Pt3Rh3Al2 [Pmmm] was studied in PET-OMat-S (machine-learned potential), where its formation enthalpy equals -0.59 eV per atom. In experiments on TiS2 (hexagonal, P-3m1), the formation enthalpy is -407.1 kJ/mol (298 K). titanium disulfide [#12] was studied in r²SCAN+D3(BJ), where its formation enthalpy equals -1.37 eV per atom.